Task: estimate the hybrid DFT (HSE06) result for gold replacing cobalt in dicobalt boride (Co$_{2}$B) in I4/mcm (on 1 of 16 sublattice sites) (remark: doubtful: the cell isn't fully relaxed).
Answer: density of states within about 0.4 eV of the Fermi energy 0.186 states/eV per atom, spin polarization ratio near the Fermi energy 13.66 %, net spin magnetisation per cell 21.95 μ_B and maximum local spin moment 1.918 μ_B